DFT results

| Crystal | Space group | System | Functional | Remark | Result |
|---|---|---|---|---|---|
| OH-terminated m-ZrO₂(-111) (4.5 bridging OH nm⁻²) | - | Hf atom (in C12H33HfN4; bonded to 4 N, and to 2 O of the surface) of reacted Hf(NEtMe)4 (turned into C12H33HfN4 (with H from the slab, on O and Zr)), θ = 0.75 nm⁻² | HSE06 ΔSCF on r2SCAN+rVV10 geometries | its lab check passed, but had no case like this; its calibration, in a metal, may not carry over; other products may be lower; less sure for a transition metal in a compound | Hf 4f7/2 core-electron binding energy (CEBE) from the adsorbate-free substrate's vacuum level on a scale anchored to one measured line 20.71 eV |
| the gas-phase dissociative electron attachment e⁻ + GeH(CF3) → GeH + CF3⁻ | - | - | PBE0-D3(BJ)//ωB97X-D3(BJ) | not checked against measurements | thermochemical onset at 0 K 1.06 eV |
| gaseous Ir(PF3)2 | - | name: bis(trifluorophosphine)iridium | binary-encounter-Bethe (BEB) theory on Hartree-Fock orbitals with an ωB97M-V threshold | not checked against measurements; Hartree-Fock's electronic state may differ from DFT's | total electron ionization (EI) cross-section maximum 15.8 Å²; electron energy at the peak of the ionisation cross section 100 eV |
| substitutional defect (NH)_S in an unsupported 2H-MoS₂ monolayer | - | - | hybrid DFT (HSE06) | a lower bound, as the guest's own compounds aren't counted; not checked against measurements | formation energy for q = 0, Mo-rich, with μ_N set by N₂ gas and μ_H by H₂ gas -1.18 eV; formation energy for q = 0, S-rich, with μ_N set by N₂ gas and μ_H by H₂ gas 0.28 eV |
| trigonal Ni₂Al₃ | P-3m1 | randomly distributed O interstitials, c = 3.0/100 per lattice site, initialized at the position found in a DFT site search | r2SCAN on PBEsol geometries | the interstitials may not be on their most stable site; many interstitials left their starting site | electronic density of states at the Fermi energy, N(EF) 0.24 states/(eV atom) |
| gaseous MnCp(CO)2(CNMe) | - | CNMe: methyl isocyanide | PBE0-D3(BJ) | - | dipole moment μ 4.39 D; HOMO energy, E_HOMO -5.95 eV; computed HOMO–LUMO gap 5.56 eV; zero-point vibrational energy 397.1 kJ mol⁻¹; standard absolute molar entropy, 298 K 484 J/(mol K); harmonic frequency of the strongest IR band 2253 1/cm |
| wurtzite-structure AlN with 8.33% of its cation sites occupied by Ga | - | no applied stress, one quasirandom Al₄₄Ga₄N₄₈ supercell, single-domain homogeneous reversal by way of the h-BN-type structure | DFT-PBEsol | - | Ps along c (ΔP/2) 134.2 μC cm⁻² |
| cubic platinum dialuminide (PtAl₂) | Fm-3m | Cl bound to the Pt vacancy, vacancy creation plus Cl insertion beside 8 Al, HCl dissociating to supply Cl and give off H₂, removed Pt at the pure element's chemical potential | PBEsol on rescaled r2SCAN geometries | not checked against measurements | solution energy E_sol excluding zero-point energy 2.84 eV; dissolution energy with r2SCAN zero-point correction 2.81 eV |
| monoclinic hafnia | - | complex of an interstitial N atom and an interstitial N atom, charge -1, spin 1/2, about Ci symmetry, nucleus: Hf with 7 O at 2.04 to 2.28 Å and 1 N at 2.43 Å, 2.43 Å from the atom with the most spin, mean of 2 alike | hybrid DFT (HSE06) | - | net spin within the atom's Voronoi cell 0.024 electrons; atomic s spin population ρs (PAW sphere) 0.001 electrons; site-projected net spin of p character (PAW sphere) 0.002 electrons; Nd↑ − Nd↓ in the atom's PAW sphere 0.019 electrons |
| amorphous Si₃N₄ surface with 4.3 NH₂ nm⁻² and 4.3 NH nm⁻² | - | benzaldehyde adsorbed, lateral cell area: 1.16 nm² | optB88-vdW//r2SCAN+rVV10 | not checked against measurements; one patch of a glass that a learned potential made; the slab has a lower form | molecular adsorption energy (negative if bound) -0.89 eV |
| amorphous In-Zn mixed oxide with a molar In-to-Zn ratio of 1:2 | - | In atom (bonded to 6 O at 2.13 to 2.34 Å), sample 1, generated by quenching, no defect introduced | LAK on r2SCAN geometries | such values missed their lab check, which had only other elements; a learned potential made the glass | nuclear quadrupole interaction constant C_Q(¹¹⁵In) -77 MHz |
| electron-induced dipolar dissociation of gaseous SnI₂ into I⁻ and SnI⁺ | - | - | B2GP-PLYP-D3(BJ)//ωB97X-D3(BJ) | not checked against measurements | thermochemical onset at 0 K 6.72 eV |